compound  symmetry  case  method  remark  result
aqueous cleavage of the In-O bond of In(OH)2(H2O)-OIn(OH)2(H2O) (a cluster model of In2O3) by oxalic acid  -  3 additional explicit H₂O, etchant at 1 mol L⁻¹, path starting with binding of the new group at the metal center  LC-ωPBE-D3(BJ)/SMD//B3LYP-D4  this method missed its lab check; includes the metal's uptake of water; the metal may hold too few waters; forms with a further bridge, which can be much lower, were left out  complexation free energy at 25 °C (reactant complex minus separated reactants) -76.0 kJ/mol; free energy of the In–O bond-forming transition state TS1 relative to the isolated reactants at 25 °C -41.0 kJ/mol; ΔG of the first intermediate (bond unbroken, new non-aqua ligand on the metal) vs. separated reactants at 25 °C -108.8 kJ/mol; Gibbs free energy of TS2 (In–O bond formation) relative to the separated reactants at 25 °C -85.0 kJ/mol; Gibbs free energy of the second intermediate (bond intact, new non-water ligand on the metal) relative to the separated reactants at 25 °C -139.4 kJ/mol; ΔG of the product complex vs. separated reactants (25 °C) -94.5 kJ/mol
monoclinic gallia  -  P-on-O substitution, ground-state structure at each charge state q  DD-r²SCAN  not checked against measurements  algebraically smallest eigenvalue of Pij, the elastic dipole tensor, in the +1 charge state with EF at the valence-band edge (positive if the crystal expands) 8.8 eV; middle of the three eigenvalues of the elastic dipole P, charge state q = +1, Fermi level pinned at the VBM, P > 0 for expansion 22.8 eV; maximum eigenvalue of the elastic dipole tensor Pij for q = +1 and EF = E_VBM (positive = expansive) 23.3 eV
wurtzite aluminum nitride  P63mc, hexagonal  Y-on-Al substitution paired with an Al vacancy, spin magnetic moments of 2 and 1 μB in charge states -1 and -2, respectively, metastable in charge state -1  HISS + one-dimensional multiphonon theory with HSE06 coupling  from an extrapolated curve; other routes probably dominate; such values missed their lab check badly, and real capture can be far faster  direct nonradiative multiphonon hole capture cross section at T = 300 K, initial charge state -2 5.8e-21 cm²
amorphous phase of InGaZnO4 (270 K/ps quench)  -  O atom (bonded to 1 In, 1 Ga and 2 Zn at 1.93 to 2.19 Å), melt-quench model no. 1, without defects  r2SCAN meta-GGA  such values missed their lab check; a learned potential made the glass  ¹⁷O quadrupole coupling C_Q (eQV_zz/h) 1.28 MHz; electric-field-gradient (EFG) asymmetry η 0.76
the aqueous reaction SiF(OSiH3)3 + NH3 → HF + Si(NH2)(OSiH3)3  -  undissociated molecules at 1 mol/L in pure water, no explicit solvent  r²SCAN-D4/SMD//B3LYP-D4  checked against only a few measurements; the continuum hydrates HF too weakly  reaction Gibbs energy ΔrG at 25 °C 81.4 kJ/mol
*BH2Cl → *BHCl + *H over Mo(111)  -  -  RPBE//rev-vdW-DF2  the barrier may be far too high, as the path may not begin at the reactant's lowest pose; a reactant or product has no intact minimum; further bonds break past the saddle  activation energy from the adsorbed reactant 0.42 eV; apparent activation barrier, referenced to the gas-phase reactant -1.44 eV
Ti(NMe2)4 adsorbed on bare W(110)  -  coverage 0.88 per nm², reacted: split into TiC8H23N4 (on W) and H (on W), 2 C-H bonds opened and 1 Ti-H bond formed  vdW-DF2  the same calculation in r2SCAN+rVV10 missed its lab check; other products may be lower  ΔE_ads, reactive, from the gas phase (exothermic < 0) -1.68 eV
gas-phase dissociative ionization e⁻ + AcOnBu → nBu⁺ (rearranged) + OAc + 2 e⁻  -  parent molecule: butyl acetate  ωB97M-V//ωB97X-D3(BJ)  -  Eth (thermochemical, 0 K) 10.80 eV
H-terminated Ge(001)-(2×1) except at the reaction site  -  reaction SiHCl3(g) → SiHCl2* + Cl* (dissociative adsorption) at the two atoms of one dimer (bare Ge and bare Ge), lateral cell area of 2.56 nm²  rev-vdW-DF2//r²SCAN+rVV10  not checked against measurements  adsorption energy before reaction (negative if bound) -0.35 eV; energy of reaction, from isolated reactants to product -1.32 eV
cyclo[CH2CH2CH2CH2CH2CH2CH2CH2] adsorbed on Cu(111)  -  -  optB88-vdW//rev-vdW-DF2  the same calculation in rev-vdW-DF2 missed its lab check  energy of adsorption (negative = exothermic) -0.78 eV; E_f (vs. CH4(g), H2(g)) 4.68 eV
amorphous In-Ga-Zn oxide (In:Ga:Zn = 2:2:1)  -  O atom (bonded to 3 Ga; 3.49 Å from the defect) at interstitial H (charge -1; as H on metal; nearest metals In at 1.8 Å, In at 2.0 Å, Ga at 2.8 Å, In at 3.1 Å and Zn at 3.2 Å)  LAK on r²SCAN geometries  such values missed their lab check; a learned potential made the glass; usually not the lowest form at this charge  ¹⁷O quadrupole coupling C_Q (eQV_zz/h) 5.64 MHz
gas-phase dissociation Si(NMe2)3(OiPr)⁺ → Si(NMe2)2(OiPr)⁺ + NMe2  -  -  ωB97M-V//ωB97X-D3(BJ)  not checked against measurements  dissociation energy (T = 0 K) 2.20 eV
In-Ga-O in the amorphous phase (In:Ga at. ratio 3:1)  -  O atom (bonded to 4 In; 3.65 Å from the defect) at an O vacancy (charge +2; the missing O was bonded to 3 In and 1 Ga; nearest metals Ga at 1.9 Å, In at 2.3 Å, In at 2.5 Å, In at 2.5 Å and In at 3.4 Å)  r2SCAN meta-GGA  such values missed their lab check; a learned potential made the glass; includes a lasting rearrangement of the glass  ¹⁷O quadrupole coupling C_Q (eQV_zz/h) 1.60 MHz; electric-field-gradient (EFG) asymmetry η 0.55
clean AlAs(001)-β2(2×4)  -  reaction 2 As (top layer) → As2(g) + a dimer vacancy (desorption of a group V dimer) at the two atoms of one dimer (bare As and bare As), the dimer is a top one, 2.57 nm² cell  HSE06-D3(BJ)//r²SCAN+rVV10  not checked against measurements; for the first to leave a perfect terrace  reaction energy with products at infinite separation 4.58 eV
gaseous Co(allyl)  -  name: (allyl)cobalt  r²SCAN-D4//ωB97X-D3(BJ)  the singlet is spin-contaminated, so the true gap is probably about twice this  electronic energy of the singlet state with respect to the triplet state 0.39 eV
SiO2 on the {0001} faces of 4H-SiC (structural model 2)  -  C atom (bonded to 4 Si at 1.74 to 1.84 Å; 2.2 Å from the defect's centre; 1.8 Å into the 4H-SiC from the interface at the Si face (0001) of 4H-SiC) at a C dangling bond (backed by three Si, a C adatom over a second-layer C) (charge 0; spin moment 1 μB; 0.4 Å into the amorphous SiO2 from the interface at the Si face (0001) of 4H-SiC) in a stack  HSE06 ΔSCF  atoms' shifts narrowly missed their lab check; one small model of the interface; the mean of any spin-split line  C 1s chemical shift relative to the same atom in the absence of the defect 0.26 eV